Computed values

LAK on r2SCAN geometries predicts that an In atom (neighbours O at 2.13, 2.13, 2.18, 2.21 and 2.21 Å; H at 2.44 Å; nearest metal Zn at 3.13 Å; 1.96 Å from the defect) at an O vacancy holding one H (charge 0; as H on metal; the missing O was bonded to 3 In and 1 Ga; nearest metals Ga at 1.7 Å, In at 2.0 Å, In at 2.3 Å, In at 2.5 Å and Ga at 3.4 Å) in amorphous InGaZnO4 (remark: not checked against measurements; a learned potential made the glass; the isotropic part lacks core polarization; this form is never the stable one in HSE06) has a ¹¹⁵In isotropic hyperfine coupling constant of 253 MHz, a ¹¹⁵In HFCC (smallest-magnitude principal component) of 247 MHz, a ¹¹⁵In hyperfine interaction along the principal axis of second-strongest coupling of 247 MHz and an A_max(¹¹⁵In) (hyperfine principal value of largest magnitude) of 265 MHz.